Simulation summary

*AlH(CH3)2I + *Cu → *AlH(CH3)I + *Cu(CH3) on CuAl2(101) (θ phase, Al/Cu-terminated) was studied in RPBE//rev-vdW-DF2 (remark: this method puts whole depositions too far uphill; a bond is so stretched that an adsorbate may be little more than its pieces), where its Δ_rE for separately adsorbed species equals 0.36 eV.
Within LAK on r2SCAN geometries, an O atom (bonded to 3 Ga; 3.28 Å from the defect) at interstitial H (charge +1; as a hydroxyl; nearest metals Ga at 2.5 Å, Ga at 2.6 Å, In at 2.7 Å, Ga at 3.2 Å and Ga at 3.4 Å) in amorphous indium-gallium oxide (1:5 In:Ga) (remark: such values missed their lab check; a learned potential made the glass; includes a lasting rearrangement of the glass) is found to have an oxygen-17 quadrupolar coupling C_Q of 5.78 MHz.
Within r2SCAN+rVV10, the reaction OH* + EtOH → OEt* + H2O (surface group's replacement) on hydroxylated monoclinic-phase HfO2(-111) at 2.3 terminal plus 2.3 bridging OH per nm² (1.31 nm² supercell) is found to have a ΔZPE_ads (pre-reaction state) of 0.06 eV and a ΔZPE (separated reactants → separated products) of -0.06 eV.
Sb in place of Si at the coincidence heterointerface of tetragonal MoSi2(110) and TiN(001) (area per solute 1.06 nm², supercell with 6:12 surface cells, rotation angle 1.7°, in-plane strains in TiN of 2.7% and -3.8%) was studied in RPBE (remark: the same calculation in r2SCAN missed its lab check; an idealized interface, with no sites tried inside the TiN), where its ΔW_sep per solute atom (Rice-Wang), solute on the MoSi2 fracture surface, negative for embrittlement equals -1.51 eV.
An ordered monolayer of the phosphonic acid C12H27O3P (R-PO(OH)2 → RPO3H* + H*, R = dodecyl, H* on a surface anion) on bare β-Ga2O3(010) (1.46 molecules per nm², 1 per cell) was studied in optB88-vdW on rev-vdW-DF2 geometries (remark: not checked against measurements; the uncoated surface has a lower, rebuilt form; protons moved, so the layer isn't quite the equation's product), where its energy change per molecule on reaction of the gas with the uncoated surface (negative if energy is released) equals -5.53 eV.
Within LAK on r2SCAN geometries, an In atom (bonded to 4 O; to 5 O without the defect; 2.11 Å from the defect) at an O vacancy with one H 3.0 Å away (charge -1; as H on metal; the missing O was bonded to 1 In and 3 Zn; the metals nearest to the vacant site are Zn at 1.4 Å, Zn at 1.5 Å, In at 2.1 Å, Zn at 2.5 Å and Zn at 3.2 Å) in amorphous indium-zinc oxide (1:3 In:Zn) (remark: such values missed their lab check, which had only other elements; a learned potential made the glass; it may ionize in a larger cell; metals trap two of the electrons, and in HSE06 such forms are almost never as stable as charge +1) is found to have a nuclear quadrupole interaction constant C_Q(¹¹⁵In) of -164 MHz.
Be on C's site next to Ge on C's site in C (space group Fd-3m) (charge -1, spin 1/2, about C3v symmetry, nucleus: C with 4 C at 1.53 to 1.56 Å, 3.77 Å from the atom with the most spin, mean of 3 alike) was studied in r2SCAN on HSE06 geometries, where its spin density integrated over the atom's Voronoi cell equals 0.025 electrons.
Within LAK on r2SCAN geometries, an O atom (bonded to 3 Ga; 3.87 Å from the defect) at an O vacancy with one H 4.0 Å away (charge +1; as H on metal; the missing O was bonded to 3 Ga; the metals nearest to the vacant site are Ga at 1.7 Å, Ga at 2.1 Å, Ga at 2.4 Å, Ga at 3.0 Å and Ga at 3.4 Å) in amorphous gallium-zinc oxide (5:1 Ga:Zn) (remark: such values missed their lab check; a learned potential made the glass; includes a lasting rearrangement of the glass) is found to have an oxygen-17 quadrupolar coupling C_Q of 4.52 MHz.
Within PBE0-D3(BJ)//ωB97X-D3(BJ), the bimolecular gas-phase exchange RhCl3 + GeH4 → RhHCl2 + GeH3Cl (remark: not checked against measurements; a ground state's spin is unsure; a lower saddle may exist) is found to have a TS enthalpy at 298 K relative to separated reactants (singlet pathway, step 1 of 2) of -44.5 kJ/mol.
Cl on O's site in amorphous In-Zn oxide (In:Zn = 2:1) was studied in HSE06 (relaxed in HSE06) (remark: a learned potential made the glass; not checked against measurements; the sites that gave a value needn't be typical; some of the neutral vacancies are shallow in r2SCAN, and may ionise in a larger cell), where its standard deviation over sites of the Fermi level, counted upwards from the conduction band minimum, at which the ion takes two electrons and parts into a neutral O vacancy and a distant ion (charge +1) equals 0.16 eV.
Within ωB97X-D3(BJ), the bimolecular gas-phase exchange SiCl(CH2CH3)(CH3)2 + Zn(C2H5)2 → SiCl(CH2CH3)2(CH3) + Zn(C2H5)(CH3) is found to have a Si-C bond length in the first product (bond formed by the reaction) of 1.87 Å, a Mayer bond order between the newly bonded Si and C atoms in the first product of 1.10, a Hirshfeld charge q(Si) in the first product of 0.38 e, a Zn-C distance (new bond, second product) of 1.94 Å, a Mayer bond order of the second product's new zinc–carbon bond of 1.01 and a charge on the zinc centre in the second product by Hirshfeld partitioning of 0.48 e.
Within optB88-vdW//rev-vdW-DF2, the reaction NiCl2* → NiCl* + Cl* on Ni-terminated δ-Ni2Si(100) (axes b < a < c) precovered with 5.7 I per nm² (surface cell area 1.05 nm²) (remark: this method puts whole depositions too far uphill; it may split as it lands) is found to have a Δ_rE for separately adsorbed species of -0.10 eV.